Computed values

HSE run on MgO in Fm-3m, Ga on Mg's site next to N on O's site finished: binding energy (positive means attraction) for Ga_Mg^{+} + N_O^{+} -> (Ga_Mg–N_O)^{2+} = -0.37 eV, binding energy (positive means attraction) for Ga_Mg^{+} + N_O^{0} -> (Ga_Mg–N_O)^{+} = 0.32 eV, binding energy (positive means attraction) for Ga_Mg^{+} + N_O^{-} -> (Ga_Mg–N_O)^{0} = 1.18 eV, binding energy (positive means attraction) for Ga_Mg^{-} + N_O^{-} -> (Ga_Mg–N_O)^{2-} = -0.12 eV